First-principles data

r2SCAN predicts that the (110) surface of Hf5BN4 (I4/m) has a surface energy γ of 2.14 J/m².